{"compound": "Pb3CdTe4", "space_group": "R-3m", "system": "(11-20) surface plane, 6.7 Å thick layer", "method": "MACE-MPA-0 (machine-learned potential)", "surface energy γ [J/m2]": 0.29}
{"compound": "strontium oxide", "space_group": "P63/mmc", "system": "(10-11) surface plane, 14.9 Å thick layer", "method": "rigid-ion Morse (force field)", "surface energy γ [J/m2]": 0.86}
{"compound": "VMn2Co", "space_group": "Fm-3m", "system": "(1 1 0) surface plane, 4.0 Å thick layer", "method": "DFT-PBEsol", "remark": "doubtful", "surface energy γ [J/m2]": 2.81}
{"compound": "MgYAuCu", "space_group": "F-43m", "system": "(1 1 0) surface plane, 9.5 Å thick layer", "method": "DFT-r2SCAN", "surface energy γ [J/m2]": 1.10}
{"compound": "Fr2HgF2Cl2", "space_group": "I4/mmm", "system": "(1 0 0) surface plane, 9.9 Å thick layer", "method": "DFT-HSE06", "surface energy γ [J/m2]": 0.15}
{"compound": "CdZn2Se2Te", "space_group": "P3m1", "system": "(11-20) surface, 8.4 Å film", "method": "Stillinger-Weber (force field)", "surface energy γ [J/m2]": 0.78}
{"compound": "Zr2IrPtSi2", "space_group": "Pmn21", "system": "(100) surface, 3.9 Å film", "method": "DFT-PBEsol", "surface energy γ [J/m2]": 2.46}
{"compound": "ordered Ti2CS0.5Se0.5", "space_group": "P-6m2", "system": "(11-20) surface plane, 8.0 Å thick layer", "method": "DFT-PBEsol", "surface energy γ [J/m2]": 2.36}
{"compound": "IrAsTe", "space_group": "Pmn21", "system": "(100) surface, 5.9 Å film", "method": "TM", "remark": "doubtful: it includes the strain energy of another functional's geometry", "surface energy γ [J/m2]": 1.55}
{"compound": "Ti5Ru4Ga", "space_group": "P4/mmm", "system": "(1 1 0) surface plane, 8.7 Å thick layer", "method": "DFT-PBEsol", "surface energy γ [J/m2]": 2.47}
{"compound": "AuHf", "space_group": "P4/nmm", "system": "(0 0 1) surface plane, 6.3 Å thick layer", "method": "PET-MAD-S 1.6 (machine-learned potential)", "surface energy γ [J/m2]": 2.79}
{"compound": "HT-TiPtGe", "space_group": "Pnma", "system": "(0 1 0) surface plane, 7.7 Å thick layer", "method": "PET-MAD-S 1.6 (machine-learned potential)", "surface energy γ [J/m2]": 2.06}